Simulation summary

At the HISS level, oxygen vacancy with incorporated fluorine near the interface between amorphous Al2O3 and the amorphous InGaZnO4 beneath it (0.4 Å into the amorphous Al2O3 from interface 2) (remark: one site in one model; includes a wider rearrangement of the stack; an unsure charge correction; a lower structure may be missing; not checked against measurements) shows an energy change on passivation, atoms exchanged with F2 molecules, Fermi level at midgap of amorphous InGaZnO4 (negative if exothermic) of -2.99 eV and a defect passivation energy using HF precursor, 1/2 H2 released, mid-gap Fermi level of amorphous InGaZnO4 (negative = energy released) of 0.05 eV.
According to HSE, missing O atom with F added, near the boundary of amorphous SiO2 on amorphous InGaZnO4 (model 2) (6.6 Å into the amorphous InGaZnO4 from interface 1) (remark: one site in one model; a nearby site is lower; a lower state of another sort isn't counted; a lower structure may be missing; not checked against measurements) has an energy change on passivation, atoms exchanged with F2 molecules, Fermi level at midgap of amorphous InGaZnO4 (negative if exothermic) of -4.15 eV and a defect passivation energy using HF precursor, 1/2 H2 released, mid-gap Fermi level of amorphous InGaZnO4 (negative = energy released) of -1.25 eV.